At the DD-PBE0 on r2SCAN geometries level, an extra Ti atom in amorphous Al2O3 (charge +3, mean over cells) (remark: not checked against measurements; a learned potential made the glass; a lower path may be missing) shows a barrier to migrate 10 Å from its lowest site of 4.16 eV.
According to optB88-vdW//rev-vdW-DF2, NH3* → NH2* + H* on Ir(211) at a MeCp precoverage of 1.6 nm⁻² (supercell area of 1.82 nm²) (remark: the same calculation in rev-vdW-DF2 missed its lab check on clean surfaces' barriers) has an activation barrier from the adsorbed reactant of 0.96 eV and a reverse activation barrier from the separately adsorbed products of 1.62 eV.
According to DFT-HSE06, a vacancy on the O sublattice adjacent to an Al-for-Hf substitution (V_O–Al_Hf) in m-HfO2 (O site type: 4 × Hf at mean 2.20 Å, spin polarization 0 μB at q = -1 and 1 μB at q = -2) (remark: the pair isn't bound at some charges; the host also self-traps holes; such values missed their lab check) has an emission width at 0 K (hole capture at charge -2) of 0.49 eV.
According to RPBE//rev-vdW-DF2, Rh(acac)3* → Rh(acac)2* + acac* on CH3-modified Rh(211) (CH3 coverage 0.6 nm⁻²) (1.78 nm² cell, acac: acetylacetonate) (remark: DFT didn't follow the whole path) has an activation barrier from the adsorbed reactant of 1.53 eV.
At the optB88-vdW//rev-vdW-DF2 level, the reaction Ta(Cp)* → Ta* + (Cp)* on Si-terminated TaSi2(10-12) precovered with 15.7 Si per nm² (supercell area of 1.53 nm²) (remark: this method puts whole depositions too far uphill; the surface itself rearranges; the layer rearranges into a lower form than its reference; an adsorbed state may be short-lived; the layer has a lower arrangement that the search missed; the layer is metastable) shows a reaction energy (each species adsorbed separately) of 0.74 eV.
According to DD-RSH-CAM, H on Se's site in Zn4SeS3 [P-43m] (an ordered alloy) (remark: this method missed its lab check) has a highest stable charge of 1 e and a lowest stable charge of -1 e.
At the HSE06 ΔSCF on r2SCAN geometries level, P on Si's site next to a vacancy of Hf in HfSiO4 [I41/amd] (charge -3, atom: O with 1 Si at 1.58 Å and 1 Hf at 2.05 Å, 2.2 Å from the defect) (remark: such values missed their lab check) shows a core-level O 1s binding-energy shift (relative to the perfect crystal) of -2.20 eV.
At the G0W0@ωB97X-D3(BJ)//ωB97X-D3(BJ) level, gaseous FeOCl (name: chlorooxoiron) (remark: not checked against measurements; a ground state's spin is unsure) shows a binding energy of occupied level 7 (counted from the highest, with levels of like energy grouped) of 12.8 eV, a binding energy of occupied level 8 (counted from the highest, with levels of like energy grouped) of 13.8 eV, a binding energy of occupied level 9 (counted from the highest, with levels of like energy grouped) of 16.0 eV, a binding energy of occupied level 10 (counted from the highest, with levels of like energy grouped) of 16.0 eV, a binding energy of occupied level 11 (counted from the highest, with levels of like energy grouped) of 16.3 eV and a binding energy of occupied level 12 (counted from the highest, with levels of like energy grouped) of 24.6 eV.
According to HSE06 on r2SCAN geometries, an O atom (bonded to 1 In and 2 Ga; 3.09 Å from the defect) at interstitial H (charge -1; as a hydroxyl; nearest metals Ga at 2.4 Å, Ga at 2.5 Å, Ga at 2.8 Å, In at 2.9 Å and In at 3.2 Å) in amorphous In-Ga oxide (In:Ga = 1:2) (remark: such values missed their lab check; a learned potential made the glass; metals trap two of the electrons, and in HSE06 such forms are almost never as stable as charge +1; includes a lasting rearrangement of the glass) has a quadrupole coupling C_Q of ¹⁷O of 5.49 MHz.
At the rev-vdW-DF2 level, the reaction HCOOH* → HCO* + OH* on Mo(110) precovered with 10.7 CO per nm² (1.12 nm² cell) (remark: this method missed its lab check on clean surfaces' barriers; the barrier may be too high, as the path starts above the reactants' lowest state; any barrier to entering the layer is left out) shows an energy of the transition state relative to the gas-phase reactant of 0.07 eV.
According to DD-PBE0 on HSE06 geometries, a N-for-O substitution adjacent to an Al-for-Zr substitution (N_O–Al_Zr) in monoclinic ZrO2 (charge +3, spin 1/2, on the O site with 3 Zr at a mean 2.09 Å, about C1 symmetry, nucleus: Al with 4 O at 1.81 to 1.89 Å and 1 N at 1.92 Å, part of the defect, 1.92 Å from the atom with the most spin) has a quadrupole coupling eQVzz/h of ²⁷Al of 11.1 MHz and a net spin on the atom (in its Voronoi cell) of 0.011 electrons.
According to ωB97X-D3(BJ), gaseous NbF5(NHMe2)⁺ (doublet, in loosely held pieces, cation of: (dimethylamine)pentafluoroniobium) has a zero-point energy of 2.812 eV.
According to HSE06 ΔSCF on r2SCAN geometries, an O atom (neighbours Ga at 1.87 Å (which has 4 O), Zn at 2.04 Å (4 O), In at 2.14 Å (5 O), In at 2.38 Å (6 O)) in amorphous In-Ga-Zn oxide (In:Ga:Zn = 2:1:2) (defect-free, quenched sample 5) (remark: not checked against measurements; a learned potential made the glass) has a core-level O 1s binding-energy shift (relative to its element's mean in the defect-free film) of 0.76 eV.
According to PBEsol on HSE06 geometries, N on B's site next to O on N's site in h-BN [P63/mmc] (at the measured lattice, charge 0, spin 1/2, about Cs symmetry, nucleus: O with 2 B at 1.37 Å, part of the defect, 2.3 Å from the atom with the most spin) has an isotropic ¹⁷O hyperfine coupling a of -25.0 MHz, an axial ¹⁷O hyperfine coupling b (A∥ = a + 2b) of -4.82 MHz, a quadrupole coupling eQVzz/h of ¹⁷O of 5.66 MHz and a net spin on the atom (in its Voronoi cell) of 0.029 electrons.
According to DFT-r2SCAN, a vacancy on the O sublattice adjacent to a Li-for-Be substitution (V_O–Li_Be) in wurtzite BeO (lowest-energy structure taken separately for each charge) (remark: not checked against measurements) has a lowest principal value of the elastic dipole (positive if it expands the crystal) (charge -1, Fermi level at the valence band top) of -2.2 eV, a middle principal value of the elastic dipole (positive if it expands the crystal) (charge -1, Fermi level at the valence band top) of 5.3 eV and a highest principal value of the elastic dipole (positive if it expands the crystal) (charge -1, Fermi level at the valence band top) of 6.7 eV.
According to HSE06+rVV10 on r2SCAN+rVV10 geometries, single Zn atom on unsupported 1H-phase MoTe2 monolayer with one Mo atom removed (remark: not checked against measurements; a trap on the path costs more to leave) has a barrier to pass through the sheet from where it lands of 0.37 eV.